* BaSrCa$_{2}$Zr$_{2}$Ti$_{2}$O$_{12}$ (R3m, rhombohedral): r²SCAN (remark: doubtful: the cell and its end members may not have kept one structure) ΔE$_{mix}$ vs. R3m BaSr$_{3}$Zr$_{2}$Ti$_{2}$O$_{12}$ and R3m BaCa$_{3}$Zr$_{2}$Ti$_{2}$O$_{12}$ 2.952 meV per atom